DFT results

RPBE gives the (11-20) surface plane of LiNbO3-type lithium tantalate (film thickness 7.7 Å) (remark: doubtful: it includes the strain energy of another functional's geometry) a surface energy of 1.15 J/m2.
DFT (PBEsol) gives AlIn2GaAs4 in P-42m a highest zone-centre vibration of the computed cell of 336.5 cm⁻¹ and an energy of mixing from In3GaAs4 and Al3GaAs4 in the P-43m structure of 6.698 meV/atom.
As measured, bulk AlN (P63mc) has a band gap of 6.28 eV. HSE06@PBE predicts that the (10-10) surface of wurtzite AlN in P63mc (10.8 Å film) has a calculated band gap of 3.88 eV.
r²SCAN+D3(BJ) gives a 2D slab of HfSSe in P2/m (2-layer-thick film) a calculated smallest direct gap of 1.085 eV.